First-principles data

[HSE06 with spin–orbit coupling] TlCl2 (I41/a), holes (remark: The holes are so heavy that they may hop rather than move in bands, which the calculation assumes): Seebeck coefficient (1e+18 cm⁻³ doping, 900 K) = 821 uV/K, Seebeck coefficient (1e+19 cm⁻³ doping, 900 K) = 622 uV/K, Seebeck coefficient (1e+20 cm⁻³ doping, 900 K) = 424 uV/K, Seebeck coefficient (1e+21 cm⁻³ doping, 900 K) = 226 uV/K
[HSE06 with spin–orbit coupling] CsCuZrSe3 (Cmcm), holes: Seebeck coefficient (1e+18 cm⁻³ doping, 900 K) = 457 uV/K, Seebeck coefficient (1e+19 cm⁻³ doping, 900 K) = 384 uV/K, Seebeck coefficient (1e+20 cm⁻³ doping, 900 K) = 196 uV/K, Seebeck coefficient (1e+21 cm⁻³ doping, 900 K) = 65 uV/K
[r²SCAN with spin–orbit coupling] Pb3Mg3(TeO6)(PO4)2 (P321), holes: Seebeck coefficient (1e+18 cm⁻³ doping, 900 K) = 776 uV/K, Seebeck coefficient (1e+19 cm⁻³ doping, 900 K) = 578 uV/K, Seebeck coefficient (1e+20 cm⁻³ doping, 900 K) = 380 uV/K, Seebeck coefficient (1e+21 cm⁻³ doping, 900 K) = 184 uV/K
[r²SCAN with spin–orbit coupling] BaIn(BF4)F2 (P1), holes (remark: The holes are so heavy that they may hop rather than move in bands, which the calculation assumes): Seebeck coefficient (1e+18 cm⁻³ doping, 900 K) = 817 uV/K, Seebeck coefficient (1e+19 cm⁻³ doping, 900 K) = 618 uV/K, Seebeck coefficient (1e+20 cm⁻³ doping, 900 K) = 420 uV/K, Seebeck coefficient (1e+21 cm⁻³ doping, 900 K) = 220 uV/K
[r²SCAN with spin–orbit coupling] BaSb2O6 (P-31m), holes: Seebeck coefficient (1e+18 cm⁻³ doping, 900 K) = 896 uV/K, Seebeck coefficient (1e+19 cm⁻³ doping, 900 K) = 697 uV/K, Seebeck coefficient (1e+20 cm⁻³ doping, 900 K) = 499 uV/K, Seebeck coefficient (1e+21 cm⁻³ doping, 900 K) = 301 uV/K
[HSE06 with spin–orbit coupling] silicon triboride (Imma), electrons: Seebeck coefficient (1e+18 cm⁻³ doping, 900 K) = -660 uV/K, Seebeck coefficient (1e+19 cm⁻³ doping, 900 K) = -462 uV/K, Seebeck coefficient (1e+20 cm⁻³ doping, 900 K) = -267 uV/K, Seebeck coefficient (1e+21 cm⁻³ doping, 900 K) = -85 uV/K
[r²SCAN with spin–orbit coupling] La4Ge3 (I-43d), electrons (remark: The undoped crystal's own electrons and holes change the coefficient by 10 μV/K or more up to 10²⁰ per cm³ at 300 K, up to 10²⁰ at 600 K and up to 10²¹ at 900 K, and the second set's often at heavier doping and lower temperature too. Those values, of which some even have their sign reversed, hang on the overlap, and on giving electrons and holes the same relaxation time. r2SCAN can close a real gap. HSE06 gives these bands no gap): Seebeck coefficient (1e+18 cm⁻³ doping, 900 K) = 40 uV/K, Seebeck coefficient (1e+19 cm⁻³ doping, 900 K) = 37 uV/K, Seebeck coefficient (1e+20 cm⁻³ doping, 900 K) = -5 uV/K, Seebeck coefficient (1e+21 cm⁻³ doping, 900 K) = -136 uV/K
[HSE06 with spin–orbit coupling] indium(III) telluride (I41md), holes: Seebeck coefficient (1e+18 cm⁻³ doping, 900 K) = 594 uV/K, Seebeck coefficient (1e+19 cm⁻³ doping, 900 K) = 398 uV/K, Seebeck coefficient (1e+20 cm⁻³ doping, 900 K) = 221 uV/K, Seebeck coefficient (1e+21 cm⁻³ doping, 900 K) = 90 uV/K
[r²SCAN with spin–orbit coupling] Sr2TeF2 (I4/mmm), electrons: Seebeck coefficient (1e+18 cm⁻³ doping, 900 K) = -724 uV/K, Seebeck coefficient (1e+19 cm⁻³ doping, 900 K) = -526 uV/K, Seebeck coefficient (1e+20 cm⁻³ doping, 900 K) = -328 uV/K, Seebeck coefficient (1e+21 cm⁻³ doping, 900 K) = -138 uV/K
[r²SCAN with spin–orbit coupling] Sr2CaV2O8 (R-3m), holes: Seebeck coefficient (1e+18 cm⁻³ doping, 900 K) = 855 uV/K, Seebeck coefficient (1e+19 cm⁻³ doping, 900 K) = 657 uV/K, Seebeck coefficient (1e+20 cm⁻³ doping, 900 K) = 458 uV/K, Seebeck coefficient (1e+21 cm⁻³ doping, 900 K) = 260 uV/K
[r²SCAN with spin–orbit coupling] magnesium telluride (R3m), electrons: Seebeck coefficient (1e+18 cm⁻³ doping, 900 K) = -540 uV/K, Seebeck coefficient (1e+19 cm⁻³ doping, 900 K) = -353 uV/K, Seebeck coefficient (1e+20 cm⁻³ doping, 900 K) = -221 uV/K, Seebeck coefficient (1e+21 cm⁻³ doping, 900 K) = -119 uV/K
[HSE06 with spin–orbit coupling] arsenic pentasulfide (C2/c), holes: Seebeck coefficient (1e+18 cm⁻³ doping, 900 K) = 762 uV/K, Seebeck coefficient (1e+19 cm⁻³ doping, 900 K) = 564 uV/K, Seebeck coefficient (1e+20 cm⁻³ doping, 900 K) = 367 uV/K, Seebeck coefficient (1e+21 cm⁻³ doping, 900 K) = 179 uV/K
[HSE06 with spin–orbit coupling] Rh3InPbS2 (R-3m), electrons: Seebeck coefficient (1e+18 cm⁻³ doping, 900 K) = -15 uV/K, Seebeck coefficient (1e+19 cm⁻³ doping, 900 K) = -15 uV/K, Seebeck coefficient (1e+20 cm⁻³ doping, 900 K) = -18 uV/K, Seebeck coefficient (1e+21 cm⁻³ doping, 900 K) = -37 uV/K
[r²SCAN with spin–orbit coupling] PbTe (P63/mmc), holes (remark: The undoped crystal's own electrons and holes change the coefficient by 10 μV/K or more up to 10²⁰ per cm³ at 300 K, up to 10²¹ at 600 K and up to 10²¹ at 900 K, and the second set's often at heavier doping and lower temperature too. Those values hang on the overlap, and on giving electrons and holes the same relaxation time. r2SCAN can close a real gap. HSE06 gives these bands no gap): Seebeck coefficient (1e+18 cm⁻³ doping, 900 K) = 2 uV/K, Seebeck coefficient (1e+19 cm⁻³ doping, 900 K) = 7 uV/K, Seebeck coefficient (1e+20 cm⁻³ doping, 900 K) = 53 uV/K, Seebeck coefficient (1e+21 cm⁻³ doping, 900 K) = 141 uV/K
[HSE06 with spin–orbit coupling] B2 silver(I) fluoride, electrons: Seebeck coefficient (1e+18 cm⁻³ doping, 900 K) = -500 uV/K, Seebeck coefficient (1e+19 cm⁻³ doping, 900 K) = -308 uV/K, Seebeck coefficient (1e+20 cm⁻³ doping, 900 K) = -131 uV/K
[r²SCAN with spin–orbit coupling] Cs3ZnH5 (I4/mcm), electrons: Seebeck coefficient (1e+18 cm⁻³ doping, 900 K) = -709 uV/K, Seebeck coefficient (1e+19 cm⁻³ doping, 900 K) = -511 uV/K, Seebeck coefficient (1e+20 cm⁻³ doping, 900 K) = -315 uV/K, Seebeck coefficient (1e+21 cm⁻³ doping, 900 K) = -134 uV/K
[HSE06 with spin–orbit coupling] ZnGaAlO4 (Imma), holes: Seebeck coefficient (1e+18 cm⁻³ doping, 900 K) = 900 uV/K, Seebeck coefficient (1e+19 cm⁻³ doping, 900 K) = 702 uV/K, Seebeck coefficient (1e+20 cm⁻³ doping, 900 K) = 504 uV/K, Seebeck coefficient (1e+21 cm⁻³ doping, 900 K) = 307 uV/K
[r²SCAN with spin–orbit coupling] barium hexafluorohafnate (Cmme), electrons: Seebeck coefficient (1e+18 cm⁻³ doping, 900 K) = -823 uV/K, Seebeck coefficient (1e+19 cm⁻³ doping, 900 K) = -625 uV/K, Seebeck coefficient (1e+20 cm⁻³ doping, 900 K) = -427 uV/K, Seebeck coefficient (1e+21 cm⁻³ doping, 900 K) = -234 uV/K
[HSE06 with spin–orbit coupling] AgAlSnSe4 (I-4), electrons: Seebeck coefficient (1e+18 cm⁻³ doping, 900 K) = -463 uV/K, Seebeck coefficient (1e+19 cm⁻³ doping, 900 K) = -273 uV/K, Seebeck coefficient (1e+20 cm⁻³ doping, 900 K) = -135 uV/K
[HSE06 with spin–orbit coupling] YRh3Si2 (P6/mmm), electrons: Seebeck coefficient (1e+18 cm⁻³ doping, 900 K) = -6 uV/K, Seebeck coefficient (1e+19 cm⁻³ doping, 900 K) = -6 uV/K, Seebeck coefficient (1e+20 cm⁻³ doping, 900 K) = -6 uV/K, Seebeck coefficient (1e+21 cm⁻³ doping, 900 K) = -8 uV/K
[r²SCAN with spin–orbit coupling] CH3CsN2O (P212121), holes (remark: The holes are so heavy that they may hop rather than move in bands, which the calculation assumes): Seebeck coefficient (1e+18 cm⁻³ doping, 900 K) = 824 uV/K, Seebeck coefficient (1e+19 cm⁻³ doping, 900 K) = 626 uV/K, Seebeck coefficient (1e+20 cm⁻³ doping, 900 K) = 427 uV/K, Seebeck coefficient (1e+21 cm⁻³ doping, 900 K) = 228 uV/K
[r²SCAN with spin–orbit coupling] CuCd2InS4 (I-42m), electrons (remark: The undoped crystal's own electrons and holes change the coefficient by 10 μV/K or more up to 10¹⁸ per cm³ at 900 K, and the second set's often at heavier doping and lower temperature too. Those values hang on the gap, and on giving electrons and holes the same relaxation time. r2SCAN usually makes a gap too narrow. HSE06 gives these bands a gap of 1.47 eV): Seebeck coefficient (1e+18 cm⁻³ doping, 900 K) = -279 uV/K, Seebeck coefficient (1e+19 cm⁻³ doping, 900 K) = -194 uV/K, Seebeck coefficient (1e+20 cm⁻³ doping, 900 K) = -75 uV/K
[HSE06 with spin–orbit coupling] copper cadmium germanium selenide (Pc), electrons: Seebeck coefficient (1e+18 cm⁻³ doping, 900 K) = -370 uV/K, Seebeck coefficient (1e+19 cm⁻³ doping, 900 K) = -196 uV/K, Seebeck coefficient (1e+20 cm⁻³ doping, 900 K) = -110 uV/K
[hybrid DFT (HSE06)] NaNdS2 (R-3m), holes: Seebeck coefficient (1e+18 cm⁻³ doping, 900 K) = 785 uV/K, Seebeck coefficient (1e+19 cm⁻³ doping, 900 K) = 586 uV/K, Seebeck coefficient (1e+20 cm⁻³ doping, 900 K) = 389 uV/K, Seebeck coefficient (1e+21 cm⁻³ doping, 900 K) = 200 uV/K
[HSE06 with spin–orbit coupling] AgAlSe2 (P-4m2), electrons: Seebeck coefficient (1e+18 cm⁻³ doping, 900 K) = -414 uV/K, Seebeck coefficient (1e+19 cm⁻³ doping, 900 K) = -223 uV/K, Seebeck coefficient (1e+20 cm⁻³ doping, 900 K) = -80 uV/K
[HSE06 with spin–orbit coupling] Ba2AlTe4 (P21/m), electrons: Seebeck coefficient (1e+18 cm⁻³ doping, 900 K) = 1 uV/K, Seebeck coefficient (1e+19 cm⁻³ doping, 900 K) = 1 uV/K, Seebeck coefficient (1e+20 cm⁻³ doping, 900 K) = 1 uV/K, Seebeck coefficient (1e+21 cm⁻³ doping, 900 K) = 6 uV/K
[r²SCAN with spin–orbit coupling] Sn2Se3S (P-1), electrons (remark: The undoped crystal's own electrons and holes change the coefficient by 10 μV/K or more up to 10¹⁸ per cm³ at 600 K and up to 10¹⁹ at 900 K, and the second set's often at heavier doping and lower temperature too. Those values hang on the gap, and on giving electrons and holes the same relaxation time. r2SCAN usually makes a gap too narrow. HSE06 gives these bands a gap of 1.06 eV): Seebeck coefficient (1e+18 cm⁻³ doping, 900 K) = -323 uV/K, Seebeck coefficient (1e+19 cm⁻³ doping, 900 K) = -378 uV/K, Seebeck coefficient (1e+20 cm⁻³ doping, 900 K) = -221 uV/K, Seebeck coefficient (1e+21 cm⁻³ doping, 900 K) = -72 uV/K
[HSE06 with spin–orbit coupling] Ca3Al3SbSi2O14 (P321), electrons: Seebeck coefficient (1e+18 cm⁻³ doping, 900 K) = -547 uV/K, Seebeck coefficient (1e+19 cm⁻³ doping, 900 K) = -350 uV/K, Seebeck coefficient (1e+20 cm⁻³ doping, 900 K) = -166 uV/K
[r²SCAN with spin–orbit coupling] Sr5Sn3 (I4/mcm), electrons (remark: The undoped crystal's own electrons and holes change the coefficient by 10 μV/K or more up to 10²⁰ per cm³ at 300 K, up to 10²⁰ at 600 K and up to 10²⁰ at 900 K, and the second set's often at heavier doping and lower temperature too. Those values hang on the overlap, and on giving electrons and holes the same relaxation time. r2SCAN can close a real gap. HSE06 gives these bands no gap): Seebeck coefficient (1e+18 cm⁻³ doping, 900 K) = -66 uV/K, Seebeck coefficient (1e+19 cm⁻³ doping, 900 K) = -67 uV/K, Seebeck coefficient (1e+20 cm⁻³ doping, 900 K) = -72 uV/K, Seebeck coefficient (1e+21 cm⁻³ doping, 900 K) = -68 uV/K
[r²SCAN with spin–orbit coupling] orthorhombic palladium diselenide (Pbca), holes (remark: The undoped crystal's own electrons and holes change the coefficient by 10 μV/K or more up to 10²⁰ per cm³ at 300 K, up to 10²⁰ at 600 K and up to 10²⁰ at 900 K, and the second set's often at heavier doping and lower temperature too. Those values, of which some even have their sign reversed, hang on the overlap, and on giving electrons and holes the same relaxation time. r2SCAN can close a real gap. HSE06 gives these bands a gap of 0.57 eV): Seebeck coefficient (1e+18 cm⁻³ doping, 900 K) = -25 uV/K, Seebeck coefficient (1e+19 cm⁻³ doping, 900 K) = -20 uV/K, Seebeck coefficient (1e+20 cm⁻³ doping, 900 K) = 28 uV/K, Seebeck coefficient (1e+21 cm⁻³ doping, 900 K) = 67 uV/K
[r²SCAN with spin–orbit coupling] Sc2Zr8O19 (P-4m2), holes (remark: The holes are so heavy that they may hop rather than move in bands, which the calculation assumes): Seebeck coefficient (1e+18 cm⁻³ doping, 900 K) = 794 uV/K, Seebeck coefficient (1e+19 cm⁻³ doping, 900 K) = 596 uV/K, Seebeck coefficient (1e+20 cm⁻³ doping, 900 K) = 398 uV/K, Seebeck coefficient (1e+21 cm⁻³ doping, 900 K) = 199 uV/K
[HSE06 with spin–orbit coupling] C6H4Ag2N4 (P21/c), electrons: Seebeck coefficient (1e+18 cm⁻³ doping, 900 K) = -685 uV/K, Seebeck coefficient (1e+19 cm⁻³ doping, 900 K) = -487 uV/K, Seebeck coefficient (1e+20 cm⁻³ doping, 900 K) = -289 uV/K, Seebeck coefficient (1e+21 cm⁻³ doping, 900 K) = -99 uV/K